Calculated properties

With Boltzmann equation in r2SCAN, with P's mass set to 74.9, we obtain for Mg2SnSiP4 (I-4, tetragonal) (temperature: 300, mass of: P, mass: 74.9) a r2SCAN Boltzmann-transport lattice thermal conductivity κ_lat at 300 K, averaged over x, y and z, with the mass of one element artificially changed of 17.49 W/(m·K), a lattice thermal conductivity along the most conductive direction at 300 K (BTE, r2SCAN, atomic mass of one element changed) of 17.81 W/(m·K), a lowest directional κL at 300 K (r2SCAN, phonon BTE, mass of one element altered) of 17.33 W/(m·K), a lattice thermal conductivity anisotropy κ_max/κ_min at 300 K with one element's mass changed (BTE, r2SCAN) of 1.03, a mean phonon thermal conductivity of the isotopically pure crystal at 300 K from the Boltzmann transport equation in r2SCAN, with the mass of one element altered of 17.93 W/(m·K) and a mean fractional linewidth ⟨Γ/ω⟩ at T = 300 K from the phonon BTE (r2SCAN, one element assigned a different mass) of 0.50 %.
Calculations on orthorhombic MgGeN2 (temperature: 300, grain: 20, mass of: Mg, mass: 65.4) with Boltzmann equation in r2SCAN, with Mg's mass set to 65.4 yield a r2SCAN Boltzmann-transport lattice thermal conductivity κ_lat at 300 K, averaged over x, y and z, with the mass of one element artificially changed of 56.04 W/(m·K), a lattice thermal conductivity along the most conductive direction at 300 K (BTE, r2SCAN, atomic mass of one element changed) of 57.78 W/(m·K), a lowest directional κL at 300 K (r2SCAN, phonon BTE, mass of one element altered) of 54.24 W/(m·K), a lattice thermal conductivity anisotropy κ_max/κ_min at 300 K with one element's mass changed (BTE, r2SCAN) of 1.07, a mean phonon thermal conductivity of the isotopically pure crystal at 300 K from the Boltzmann transport equation in r2SCAN, with the mass of one element altered of 62.60 W/(m·K) and a mean fractional linewidth ⟨Γ/ω⟩ at T = 300 K from the phonon BTE (r2SCAN, one element assigned a different mass) of 0.54 %.
Calculations on CdGe2O5 (P-1, triclinic) (temperature: 300, mass of: Cd, mass: 40.1) with Boltzmann equation in r2SCAN, with Cd's mass set to 40.1 yield a r2SCAN Boltzmann-transport lattice thermal conductivity κ_lat at 300 K, averaged over x, y and z, with the mass of one element artificially changed of 5.31 W/(m·K), a lattice thermal conductivity along the most conductive direction at 300 K (BTE, r2SCAN, atomic mass of one element changed) of 6.65 W/(m·K), a lowest directional κL at 300 K (r2SCAN, phonon BTE, mass of one element altered) of 4.24 W/(m·K), a lattice thermal conductivity anisotropy κ_max/κ_min at 300 K with one element's mass changed (BTE, r2SCAN) of 1.57, a mean phonon thermal conductivity of the isotopically pure crystal at 300 K from the Boltzmann transport equation in r2SCAN, with the mass of one element altered of 5.34 W/(m·K) and a mean fractional linewidth ⟨Γ/ω⟩ at T = 300 K from the phonon BTE (r2SCAN, one element assigned a different mass) of 2.36 %.
Calculations on Al2SnTe (I-42d, tetragonal) (temperature: 300, mass of: Al, mass: 69.7) with Boltzmann equation in r2SCAN+rVV10, with Al's mass set to 69.7 yield a r2SCAN Boltzmann-transport lattice thermal conductivity κ_lat at 300 K, averaged over x, y and z, with the mass of one element artificially changed of 12.41 W/(m·K), a lattice thermal conductivity along the most conductive direction at 300 K (BTE, r2SCAN, atomic mass of one element changed) of 12.93 W/(m·K), a lowest directional κL at 300 K (r2SCAN, phonon BTE, mass of one element altered) of 11.37 W/(m·K), a lattice thermal conductivity anisotropy κ_max/κ_min at 300 K with one element's mass changed (BTE, r2SCAN) of 1.14, a mean phonon thermal conductivity of the isotopically pure crystal at 300 K from the Boltzmann transport equation in r2SCAN, with the mass of one element altered of 12.63 W/(m·K) and a mean fractional linewidth ⟨Γ/ω⟩ at T = 300 K from the phonon BTE (r2SCAN, one element assigned a different mass) of 0.82 %.
Calculations on spinel ZnIn2O4 (Fd-3m) (temperature: 300, mass of: Zn, mass: 107.7) with Boltzmann equation in r2SCAN, with Zn's mass set to 107.7 yield a r2SCAN Boltzmann-transport lattice thermal conductivity κ_lat at 300 K, averaged over x, y and z, with the mass of one element artificially changed of 15.86 W/(m·K), a lattice thermal conductivity along the most conductive direction at 300 K (BTE, r2SCAN, atomic mass of one element changed) of 15.86 W/(m·K), a lowest directional κL at 300 K (r2SCAN, phonon BTE, mass of one element altered) of 15.86 W/(m·K), a lattice thermal conductivity anisotropy κ_max/κ_min at 300 K with one element's mass changed (BTE, r2SCAN) of 1.00, a mean phonon thermal conductivity of the isotopically pure crystal at 300 K from the Boltzmann transport equation in r2SCAN, with the mass of one element altered of 16.07 W/(m·K) and a mean fractional linewidth ⟨Γ/ω⟩ at T = 300 K from the phonon BTE (r2SCAN, one element assigned a different mass) of 1.57 %.
With Boltzmann equation in r2SCAN+rVV10, with Cd's mass set to 9, we obtain for stannite Cu2CdGeTe4 (temperature: 300, mass of: Cd, mass: 9.0) a r2SCAN Boltzmann-transport lattice thermal conductivity κ_lat at 300 K, averaged over x, y and z, with the mass of one element artificially changed of 6.55 W/(m·K), a lattice thermal conductivity along the most conductive direction at 300 K (BTE, r2SCAN, atomic mass of one element changed) of 7.14 W/(m·K), a lowest directional κL at 300 K (r2SCAN, phonon BTE, mass of one element altered) of 5.36 W/(m·K), a lattice thermal conductivity anisotropy κ_max/κ_min at 300 K with one element's mass changed (BTE, r2SCAN) of 1.33, a mean phonon thermal conductivity of the isotopically pure crystal at 300 K from the Boltzmann transport equation in r2SCAN, with the mass of one element altered of 6.68 W/(m·K) and a mean fractional linewidth ⟨Γ/ω⟩ at T = 300 K from the phonon BTE (r2SCAN, one element assigned a different mass) of 1.36 %.
With Boltzmann equation in r2SCAN+rVV10, with O's mass set to 79, we obtain for Cd5OS4 (I-4m2, tetragonal) (temperature: 300, mass of: O, mass: 79.0) a r2SCAN Boltzmann-transport lattice thermal conductivity κ_lat at 300 K, averaged over x, y and z, with the mass of one element artificially changed of 4.22 W/(m·K), a lattice thermal conductivity along the most conductive direction at 300 K (BTE, r2SCAN, atomic mass of one element changed) of 4.80 W/(m·K), a lowest directional κL at 300 K (r2SCAN, phonon BTE, mass of one element altered) of 3.06 W/(m·K), a lattice thermal conductivity anisotropy κ_max/κ_min at 300 K with one element's mass changed (BTE, r2SCAN) of 1.57, a mean phonon thermal conductivity of the isotopically pure crystal at 300 K from the Boltzmann transport equation in r2SCAN, with the mass of one element altered of 4.30 W/(m·K) and a mean fractional linewidth ⟨Γ/ω⟩ at T = 300 K from the phonon BTE (r2SCAN, one element assigned a different mass) of 1.70 %.
With Boltzmann equation in r2SCAN+rVV10, with Mg's mass set to 112.4, we obtain for Mg2ZnTe3 (Cc, monoclinic) (temperature: 300, mass of: Mg, mass: 112.4) a r2SCAN Boltzmann-transport lattice thermal conductivity κ_lat at 300 K, averaged over x, y and z, with the mass of one element artificially changed of 5.90 W/(m·K), a lattice thermal conductivity along the most conductive direction at 300 K (BTE, r2SCAN, atomic mass of one element changed) of 6.25 W/(m·K), a lowest directional κL at 300 K (r2SCAN, phonon BTE, mass of one element altered) of 5.56 W/(m·K), a lattice thermal conductivity anisotropy κ_max/κ_min at 300 K with one element's mass changed (BTE, r2SCAN) of 1.13, a mean phonon thermal conductivity of the isotopically pure crystal at 300 K from the Boltzmann transport equation in r2SCAN, with the mass of one element altered of 6.03 W/(m·K) and a mean fractional linewidth ⟨Γ/ω⟩ at T = 300 K from the phonon BTE (r2SCAN, one element assigned a different mass) of 1.15 %.
With Boltzmann equation in r2SCAN, with Te's mass set to 32.1, we obtain for La3NTe3 (Pnma, orthorhombic) (temperature: 300, mass of: Te, mass: 32.1) a r2SCAN Boltzmann-transport lattice thermal conductivity κ_lat at 300 K, averaged over x, y and z, with the mass of one element artificially changed of 1.33 W/(m·K), a lattice thermal conductivity along the most conductive direction at 300 K (BTE, r2SCAN, atomic mass of one element changed) of 2.04 W/(m·K), a lowest directional κL at 300 K (r2SCAN, phonon BTE, mass of one element altered) of 0.96 W/(m·K), a lattice thermal conductivity anisotropy κ_max/κ_min at 300 K with one element's mass changed (BTE, r2SCAN) of 2.12, a mean phonon thermal conductivity of the isotopically pure crystal at 300 K from the Boltzmann transport equation in r2SCAN, with the mass of one element altered of 1.33 W/(m·K) and a mean fractional linewidth ⟨Γ/ω⟩ at T = 300 K from the phonon BTE (r2SCAN, one element assigned a different mass) of 3.44 %.
Calculations on Mg2TeS (R3m) (temperature: 300, grain: 20, mass of: S, mass: 127.6) with Boltzmann equation in r2SCAN+rVV10, with S's mass set to 127.6 yield a r2SCAN Boltzmann-transport lattice thermal conductivity κ_lat at 300 K, averaged over x, y and z, with the mass of one element artificially changed of 12.29 W/(m·K), a lattice thermal conductivity along the most conductive direction at 300 K (BTE, r2SCAN, atomic mass of one element changed) of 13.04 W/(m·K), a lowest directional κL at 300 K (r2SCAN, phonon BTE, mass of one element altered) of 10.78 W/(m·K), a lattice thermal conductivity anisotropy κ_max/κ_min at 300 K with one element's mass changed (BTE, r2SCAN) of 1.21, a mean phonon thermal conductivity of the isotopically pure crystal at 300 K from the Boltzmann transport equation in r2SCAN, with the mass of one element altered of 12.91 W/(m·K) and a mean fractional linewidth ⟨Γ/ω⟩ at T = 300 K from the phonon BTE (r2SCAN, one element assigned a different mass) of 0.89 %.
Calculations on Fe2SnS4 (Pnma, orthorhombic) (temperature: 300, grain: 50, mass of: Sn, mass: 28.1) with Boltzmann equation in r2SCAN, with Sn's mass set to 28.1 (remark: without scattering by spins) yield a r2SCAN Boltzmann-transport lattice thermal conductivity κ_lat at 300 K, averaged over x, y and z, with the mass of one element artificially changed of 0.97 W/(m·K), a lattice thermal conductivity along the most conductive direction at 300 K (BTE, r2SCAN, atomic mass of one element changed) of 1.16 W/(m·K), a lowest directional κL at 300 K (r2SCAN, phonon BTE, mass of one element altered) of 0.78 W/(m·K), a lattice thermal conductivity anisotropy κ_max/κ_min at 300 K with one element's mass changed (BTE, r2SCAN) of 1.47, a mean phonon thermal conductivity of the isotopically pure crystal at 300 K from the Boltzmann transport equation in r2SCAN, with the mass of one element altered of 0.98 W/(m·K) and a lattice thermal conductivity along the a axis at 300 K from the Boltzmann transport equation in r2SCAN with the atomic mass of one element changed of 0.78 W/(m·K).
Calculations on Zn4Ta2O9 (P-3c1) (temperature: 300, mass of: Zn, mass: 24.3) with Boltzmann equation in r2SCAN, with Zn's mass set to 24.3 yield a r2SCAN Boltzmann-transport lattice thermal conductivity κ_lat at 300 K, averaged over x, y and z, with the mass of one element artificially changed of 3.38 W/(m·K), a lattice thermal conductivity along the most conductive direction at 300 K (BTE, r2SCAN, atomic mass of one element changed) of 3.78 W/(m·K), a lowest directional κL at 300 K (r2SCAN, phonon BTE, mass of one element altered) of 3.18 W/(m·K), a lattice thermal conductivity anisotropy κ_max/κ_min at 300 K with one element's mass changed (BTE, r2SCAN) of 1.19, a mean phonon thermal conductivity of the isotopically pure crystal at 300 K from the Boltzmann transport equation in r2SCAN, with the mass of one element altered of 3.41 W/(m·K) and a mean fractional linewidth ⟨Γ/ω⟩ at T = 300 K from the phonon BTE (r2SCAN, one element assigned a different mass) of 4.15 %.
With Boltzmann equation in r2SCAN, with Te's mass set to 32.1, we obtain for Cd5TeS4 (I-4) (temperature: 300, mass of: Te, mass: 32.1) a r2SCAN Boltzmann-transport lattice thermal conductivity κ_lat at 300 K, averaged over x, y and z, with the mass of one element artificially changed of 8.53 W/(m·K), a lattice thermal conductivity along the most conductive direction at 300 K (BTE, r2SCAN, atomic mass of one element changed) of 8.93 W/(m·K), a lowest directional κL at 300 K (r2SCAN, phonon BTE, mass of one element altered) of 7.74 W/(m·K), a lattice thermal conductivity anisotropy κ_max/κ_min at 300 K with one element's mass changed (BTE, r2SCAN) of 1.15, a mean phonon thermal conductivity of the isotopically pure crystal at 300 K from the Boltzmann transport equation in r2SCAN, with the mass of one element altered of 8.74 W/(m·K) and a mean fractional linewidth ⟨Γ/ω⟩ at T = 300 K from the phonon BTE (r2SCAN, one element assigned a different mass) of 0.95 %.
With Boltzmann equation in r2SCAN, with Hg's mass set to 69.7, we obtain for MgHgSe2 (I-42d) (temperature: 300, mass of: Hg, mass: 69.7) a r2SCAN Boltzmann-transport lattice thermal conductivity κ_lat at 300 K, averaged over x, y and z, with the mass of one element artificially changed of 1.39 W/(m·K), a lattice thermal conductivity along the most conductive direction at 300 K (BTE, r2SCAN, atomic mass of one element changed) of 1.42 W/(m·K), a lowest directional κL at 300 K (r2SCAN, phonon BTE, mass of one element altered) of 1.38 W/(m·K), a lattice thermal conductivity anisotropy κ_max/κ_min at 300 K with one element's mass changed (BTE, r2SCAN) of 1.03, a mean phonon thermal conductivity of the isotopically pure crystal at 300 K from the Boltzmann transport equation in r2SCAN, with the mass of one element altered of 1.41 W/(m·K) and a mean fractional linewidth ⟨Γ/ω⟩ at T = 300 K from the phonon BTE (r2SCAN, one element assigned a different mass) of 3.68 %.
Calculations on Sc2GeTe (R-3m, rhombohedral) (temperature: 300, mass of: Te, mass: 18.0) with Boltzmann equation in r2SCAN, with Te's mass set to 18 (remark: without scattering by electrons; metallic, and in good metals electrons carry most of the heat; the lattice part leaves out scattering by electrons, so may be too high) yield a r2SCAN Boltzmann-transport lattice thermal conductivity κ_lat at 300 K, averaged over x, y and z, with the mass of one element artificially changed of 11.99 W/(m·K), a lattice thermal conductivity along the most conductive direction at 300 K (BTE, r2SCAN, atomic mass of one element changed) of 12.98 W/(m·K), a lowest directional κL at 300 K (r2SCAN, phonon BTE, mass of one element altered) of 10.02 W/(m·K), a lattice thermal conductivity anisotropy κ_max/κ_min at 300 K with one element's mass changed (BTE, r2SCAN) of 1.29, a mean phonon thermal conductivity of the isotopically pure crystal at 300 K from the Boltzmann transport equation in r2SCAN, with the mass of one element altered of 12.62 W/(m·K) and a lattice thermal conductivity along the a axis at 300 K from the Boltzmann transport equation in r2SCAN with the atomic mass of one element changed of 12.98 W/(m·K).
Calculations on Sr3Ge2P4 (P21/c, monoclinic) (temperature: 300, mass of: Ge, mass: 31.0) with Boltzmann equation in r2SCAN+rVV10, with Ge's mass set to 31 yield a r2SCAN Boltzmann-transport lattice thermal conductivity κ_lat at 300 K, averaged over x, y and z, with the mass of one element artificially changed of 4.45 W/(m·K), a lattice thermal conductivity along the most conductive direction at 300 K (BTE, r2SCAN, atomic mass of one element changed) of 4.93 W/(m·K), a lowest directional κL at 300 K (r2SCAN, phonon BTE, mass of one element altered) of 3.97 W/(m·K), a lattice thermal conductivity anisotropy κ_max/κ_min at 300 K with one element's mass changed (BTE, r2SCAN) of 1.24, a mean phonon thermal conductivity of the isotopically pure crystal at 300 K from the Boltzmann transport equation in r2SCAN, with the mass of one element altered of 4.48 W/(m·K) and a mean fractional linewidth ⟨Γ/ω⟩ at T = 300 K from the phonon BTE (r2SCAN, one element assigned a different mass) of 1.08 %.
With Boltzmann equation in r2SCAN, with Se's mass set to 127.6, we obtain for Ca3SnSe4 (R-3m, rhombohedral) (temperature: 300, mass of: Se, mass: 127.6) a r2SCAN Boltzmann-transport lattice thermal conductivity κ_lat at 300 K, averaged over x, y and z, with the mass of one element artificially changed of 1.51 W/(m·K), a lattice thermal conductivity along the most conductive direction at 300 K (BTE, r2SCAN, atomic mass of one element changed) of 1.57 W/(m·K), a lowest directional κL at 300 K (r2SCAN, phonon BTE, mass of one element altered) of 1.38 W/(m·K), a lattice thermal conductivity anisotropy κ_max/κ_min at 300 K with one element's mass changed (BTE, r2SCAN) of 1.14, a mean phonon thermal conductivity of the isotopically pure crystal at 300 K from the Boltzmann transport equation in r2SCAN, with the mass of one element altered of 1.52 W/(m·K) and a mean fractional linewidth ⟨Γ/ω⟩ at T = 300 K from the phonon BTE (r2SCAN, one element assigned a different mass) of 5.91 %.
Calculations on Zn2PN3 (Cmc21) (temperature: 300, grain: 20, mass of: P, mass: 65.4) with Boltzmann equation in r2SCAN, with P's mass set to 65.4 yield a r2SCAN Boltzmann-transport lattice thermal conductivity κ_lat at 300 K, averaged over x, y and z, with the mass of one element artificially changed of 30.69 W/(m·K), a lattice thermal conductivity along the most conductive direction at 300 K (BTE, r2SCAN, atomic mass of one element changed) of 34.00 W/(m·K), a lowest directional κL at 300 K (r2SCAN, phonon BTE, mass of one element altered) of 28.24 W/(m·K), a lattice thermal conductivity anisotropy κ_max/κ_min at 300 K with one element's mass changed (BTE, r2SCAN) of 1.20, a mean phonon thermal conductivity of the isotopically pure crystal at 300 K from the Boltzmann transport equation in r2SCAN, with the mass of one element altered of 31.77 W/(m·K) and a mean fractional linewidth ⟨Γ/ω⟩ at T = 300 K from the phonon BTE (r2SCAN, one element assigned a different mass) of 1.20 %.
With Boltzmann equation in r2SCAN, with Hf's mass set to 91.2, we obtain for hafnon (HfSiO4) (temperature: 300, mass of: Hf, mass: 91.2) a r2SCAN Boltzmann-transport lattice thermal conductivity κ_lat at 300 K, averaged over x, y and z, with the mass of one element artificially changed of 23.10 W/(m·K), a lattice thermal conductivity along the most conductive direction at 300 K (BTE, r2SCAN, atomic mass of one element changed) of 25.45 W/(m·K), a lowest directional κL at 300 K (r2SCAN, phonon BTE, mass of one element altered) of 21.92 W/(m·K), a lattice thermal conductivity anisotropy κ_max/κ_min at 300 K with one element's mass changed (BTE, r2SCAN) of 1.16, a mean phonon thermal conductivity of the isotopically pure crystal at 300 K from the Boltzmann transport equation in r2SCAN, with the mass of one element altered of 23.23 W/(m·K) and a mean fractional linewidth ⟨Γ/ω⟩ at T = 300 K from the phonon BTE (r2SCAN, one element assigned a different mass) of 0.87 %.
Calculations on wurtzite CdS (P63mc) (temperature: 300, mass of: S, mass: 2.0) with Boltzmann equation in r2SCAN, with S's mass set to 2 yield a r2SCAN Boltzmann-transport lattice thermal conductivity κ_lat at 300 K, averaged over x, y and z, with the mass of one element artificially changed of 15.87 W/(m·K), a lattice thermal conductivity along the most conductive direction at 300 K (BTE, r2SCAN, atomic mass of one element changed) of 18.28 W/(m·K), a lowest directional κL at 300 K (r2SCAN, phonon BTE, mass of one element altered) of 14.66 W/(m·K), a lattice thermal conductivity anisotropy κ_max/κ_min at 300 K with one element's mass changed (BTE, r2SCAN) of 1.25, a mean phonon thermal conductivity of the isotopically pure crystal at 300 K from the Boltzmann transport equation in r2SCAN, with the mass of one element altered of 16.79 W/(m·K) and a mean fractional linewidth ⟨Γ/ω⟩ at T = 300 K from the phonon BTE (r2SCAN, one element assigned a different mass) of 1.44 %.
With Boltzmann equation in r2SCAN, with Ga's mass set to 300, we obtain for La3GaTe2 (Fddd, orthorhombic) (temperature: 300, mass of: Ga, mass: 300.0) (remark: without scattering by electrons; metallic, and in good metals electrons carry most of the heat; the lattice part leaves out scattering by electrons, so may be too high) a r2SCAN Boltzmann-transport lattice thermal conductivity κ_lat at 300 K, averaged over x, y and z, with the mass of one element artificially changed of 3.72 W/(m·K), a lattice thermal conductivity along the most conductive direction at 300 K (BTE, r2SCAN, atomic mass of one element changed) of 4.38 W/(m·K), a lowest directional κL at 300 K (r2SCAN, phonon BTE, mass of one element altered) of 3.11 W/(m·K), a lattice thermal conductivity anisotropy κ_max/κ_min at 300 K with one element's mass changed (BTE, r2SCAN) of 1.41, a mean phonon thermal conductivity of the isotopically pure crystal at 300 K from the Boltzmann transport equation in r2SCAN, with the mass of one element altered of 3.79 W/(m·K) and a lattice thermal conductivity along the a axis at 300 K from the Boltzmann transport equation in r2SCAN with the atomic mass of one element changed of 3.68 W/(m·K).
With Boltzmann equation in r2SCAN, with Sm's mass set to 88.9, we obtain for Sm3GaO6 (Cmc21) (temperature: 300, mass of: Sm, mass: 88.9) a r2SCAN Boltzmann-transport lattice thermal conductivity κ_lat at 300 K, averaged over x, y and z, with the mass of one element artificially changed of 5.39 W/(m·K), a lattice thermal conductivity along the most conductive direction at 300 K (BTE, r2SCAN, atomic mass of one element changed) of 6.54 W/(m·K), a lowest directional κL at 300 K (r2SCAN, phonon BTE, mass of one element altered) of 4.34 W/(m·K), a lattice thermal conductivity anisotropy κ_max/κ_min at 300 K with one element's mass changed (BTE, r2SCAN) of 1.51, a mean phonon thermal conductivity of the isotopically pure crystal at 300 K from the Boltzmann transport equation in r2SCAN, with the mass of one element altered of 5.42 W/(m·K) and a mean fractional linewidth ⟨Γ/ω⟩ at T = 300 K from the phonon BTE (r2SCAN, one element assigned a different mass) of 1.89 %.
With Boltzmann equation in r2SCAN, with Mg's mass set to 65.4, we obtain for zinc-blende MgSe (F-43m) (temperature: 300, mass of: Mg, mass: 65.4) a r2SCAN Boltzmann-transport lattice thermal conductivity κ_lat at 300 K, averaged over x, y and z, with the mass of one element artificially changed of 17.91 W/(m·K), a lattice thermal conductivity along the most conductive direction at 300 K (BTE, r2SCAN, atomic mass of one element changed) of 17.91 W/(m·K), a lowest directional κL at 300 K (r2SCAN, phonon BTE, mass of one element altered) of 17.91 W/(m·K), a lattice thermal conductivity anisotropy κ_max/κ_min at 300 K with one element's mass changed (BTE, r2SCAN) of 1.00, a mean phonon thermal conductivity of the isotopically pure crystal at 300 K from the Boltzmann transport equation in r2SCAN, with the mass of one element altered of 19.10 W/(m·K) and a mean fractional linewidth ⟨Γ/ω⟩ at T = 300 K from the phonon BTE (r2SCAN, one element assigned a different mass) of 0.80 %.
With Boltzmann equation in r2SCAN, with Mn's mass set to 112.4, we obtain for Cd4MnTe5 (I-4, tetragonal) (temperature: 300, grain: 50, mass of: Mn, mass: 112.4) (remark: without scattering by spins) a r2SCAN Boltzmann-transport lattice thermal conductivity κ_lat at 300 K, averaged over x, y and z, with the mass of one element artificially changed of 5.26 W/(m·K), a lattice thermal conductivity along the most conductive direction at 300 K (BTE, r2SCAN, atomic mass of one element changed) of 5.38 W/(m·K), a lowest directional κL at 300 K (r2SCAN, phonon BTE, mass of one element altered) of 5.02 W/(m·K), a lattice thermal conductivity anisotropy κ_max/κ_min at 300 K with one element's mass changed (BTE, r2SCAN) of 1.07, a mean phonon thermal conductivity of the isotopically pure crystal at 300 K from the Boltzmann transport equation in r2SCAN, with the mass of one element altered of 5.31 W/(m·K) and a lattice thermal conductivity along the a axis at 300 K from the Boltzmann transport equation in r2SCAN with the atomic mass of one element changed of 5.38 W/(m·K).